## SnF₃ (R3̄, No. 148)
GGA-PBE results
formation energy from the elements: -2.41 eV/atom

## Co3(PO4)2(OH)2 (P-1), element: Co
PBEsol+U+V results
mean U_LR: 7.91 eV
average metal–ligand intersite Hubbard V from linear response: 1.16 eV
d-state share of the valence band edge calculated with PBEsol+U+V: 9 %